{"formula": "reaction Ru(MeCp)2* → Ru(MeCp)* + (MeCp)* on Ru(0001) precovered with 1.3 (MeCp) per nm²", "case": "supercell area of 1.59 nm²", "xc": "r2SCAN+rVV10//rev-vdW-DF2", "remark": "the same calculation in rev-vdW-DF2 missed its lab check on clean surfaces' barriers; the clean surface was searched harder than the layer; DFT didn't follow the whole path; the clean surface's value is doubtful", "coverage-induced shift of the transition-state energy from its clean-surface value, both relative to the gas phase [eV]": 0.63}
{"formula": "reaction Ir(C2H4)2(acac)* → Ir(C2H4)(acac)* + C2H4* on Ir(211) precovered with 2.2 Si per nm²", "case": "1.82 nm² cell, acac: acetylacetonate", "xc": "optB88-vdW//rev-vdW-DF2", "remark": "the same calculation in rev-vdW-DF2 missed its lab check on clean surfaces' barriers; only an estimate, as no saddle converged; the clean surface's value is doubtful; it binds differently on the clean surface", "coverage-induced shift of the transition-state energy from its clean-surface value, both relative to the gas phase [eV]": -0.01}